Crystal & Symmetry & System & Functional & Remark & Result & experiment \\
\hline
scandium oxybromide (ScOBr) & Pnma & - & r²SCAN+rVV10 & - & net magnetic moment μ 0.00 μ_B/atom & - \\
montroydite (mercuric oxide) & Pnma & carriers: electrons, per-atom: 0.1 & DFT (r2SCAN) & - & SC transition temperature (r2SCAN, electron-doped, 0.1 e⁻/atom) 0.2 K; superconducting critical temperature Tc at an electron doping of 0.1 per atom (anisotropic theory, r2SCAN) 0.2 K; EPC constant λ at an n-type doping level of 0.1 electrons/atom (r2SCAN) 0.32; r2SCAN logarithmically averaged phonon energy ħω_log with 0.1 added electrons per atom 22.7 meV & - \\
SnGe7Te8 & R3m & - & r²SCAN+rVV10 & - & lattice contribution to the thermal conductivity along a at 300 K (Boltzmann transport, r2SCAN functional) 2.62 W m-1 K-1; b-axis lattice thermal conductivity at 300 K from the Boltzmann transport equation with r2SCAN 2.62 W m-1 K-1; lattice thermal conductivity along the c axis at 300 K (BTE, r2SCAN) 1.76 W m-1 K-1; MFP below which phonons contribute 50% of κ_lat at 300 K (r²SCAN, BTE) 15.8 nm; lattice contribution to the thermal conductivity at 300 K (directional average, single isotope per element, r2SCAN + BTE) 2.36 W m-1 K-1; four-phonon scattering fraction for heat-carrying modes at 300 K from the Boltzmann transport equation with r2SCAN 12.2 % & - \\
TiTa8Sn & R3m & - & DFT (r2SCAN) & - & volumetric mass density 14.75 g/cm^3; cohesive energy (E_coh) 7.19 eV/atom; density of states at the Fermi energy 0.945 per eV per atom & - \\
Be7SnTe8 & P3m1 & - & DFT (PBEsol) & - & volumetric mass density 5.35 g/cm^3; decomposition energy ΔEd (compound minus competing phases) 41 meV per atom & - \\
LaTe3 & Cmcm & - & DFT (r2SCAN) & - & modulus of elasticity in shear 19 GPa; Young's modulus 48 GPa & - \\
SrMo4O8 & P-1 & (01-1) surface & DFT (r2SCAN) & - & surface energy per unit area 1.35 J m⁻² & - \\
CdZn3Sb8O16 & P222 & - & DFT (r2SCAN) & - & volumetric mass density 5.66 g/cm^3; decomposition energy ΔEd (compound minus competing phases) 35 meV per atom; cohesive energy (E_coh) 3.97 eV/atom & - \\
YAlSe2S & Pnma & (101) face & r²SCAN+rVV10 & - & surface energy per unit area 0.82 J m⁻² & - \\
LiAg3Si2O6 & P21 & - & hybrid DFT (HSE06) & - & calculated Eg 2.27 eV & - \\
Bi3MgZn2O8 & P-1 & - & DFT (r2SCAN) & the magnetic order is undecided & net magnetic moment μ 0.04 μ_B/atom & - \\
kyanite (Al2SiO5) & - & - & PBE0 & - & heat of formation -3.07 eV/atom & formation enthalpy -2593.7 kJ/mol (kyanite, 298 K) \\
TlCu3O2 & P-3m1 & - & r²SCAN+U & - & volumetric mass density 7.23 g/cm^3; decomposition energy ΔEd (compound minus competing phases) 57 meV per atom & - \\
Sc3P2S & P63/mmc & - & DFT (r2SCAN) & - & atomic volume 18.6 Å³ per atom & - \\
Ti4TaN5 & R3m & - & DFT (r2SCAN) & - & modulus of elasticity in shear 208 GPa; Young's modulus 509 GPa & - \\
orthorhombic lanthanum scandate & Pnma & - & DFT (r2SCAN) & - & phonon thermal conductivity κph in the direction where it is highest, from the Boltzmann equation with r2SCAN at 300 K 5.54 W m-1 K-1 & - \\
GeCOF6 & P1 & - & hybrid DFT (HSE06) & - & calculated Eg 6.91 eV & - \\
Ag3Mg2In3S8 & R-3m & - & DFT (r2SCAN) & - & calculated Eg 0.27 eV & - \\
YTc3Si2 & Cmcm & spin-orbit: if heavy & r²SCAN with the coupling to phonons & - & Sommerfeld constant from r2SCAN with any spin-orbit coupling correction included 13.28 mJ/(mol K²) & - \\
MgNb4N4 & R-3m & - & DFT (r2SCAN) & - & volumetric mass density 7.26 g/cm^3; decomposition energy ΔEd (compound minus competing phases) 111 meV per atom; cohesive energy (E_coh) 6.34 eV/atom; density of states at the Fermi energy 0.15 per eV per atom & - \\
TiV2C3 & P-3m1 & spin-orbit: if heavy & DFT (r2SCAN) & - & α²F-weighted log-average phonon energy from r2SCAN, including any correction for SOC 32.1 meV; London magnetic penetration depth of the defect-free crystal (r2SCAN plus any SOC correction) 63 nm; intrinsic coherence length ξ0 (r²SCAN, SOC-corrected where applicable) 21 nm; superconducting gap variation across the Fermi surface (r2SCAN, SOC-corrected where applicable) 39 %; product λ⟨ω²⟩ of EPC constant and mean square phonon frequency in r2SCAN, with any SOC correction 1430 meV² & - \\
Sr2Sn2V4WMoO22 & P1 & - & r²SCAN, static, by perturbation theory & - & largest static nonlinear optical coefficient d for parallel polarisations 6.98 pm/V; static Kurtz–Perry effective NLO coefficient dKP 4.71 pm/V & - \\
MgNb6In2 & I4/mmm & spin-orbit: if heavy & linear response in r²SCAN & - & λ 0.82 & - \\
Gd2CrTaO7 & Imma & - & r²SCAN+U & the magnetic order is undecided & net magnetic moment μ 0.91 μ_B/atom & - \\